Calculated properties

Calculations on orthorhombic Lu1 Ni1 Sn1 (Pnma) with DFT-r2SCAN yield a formation energy of -0.66 eV per atom.